In₂Al₅As₄P₃ (No. 160) | r²SCAN (remark: without LO-TO splitting) | maximum zone-center phonon frequency (no LO-TO splitting): 449 cm⁻¹
B19 TiPt (Pmma), -2% biaxial strain in the (001) plane | r2SCAN+SOC | D(E) averaged from about 0.2 eV below to about 0.2 eV above EF: 0.796 states/eV per atom | mean magnitude of the group velocity on the Fermi surface: 3.835 10⁵ m/s | strain energy per atom: 16.79 meV per atom | average in-plane stress (tensile positive): -9.053 GPa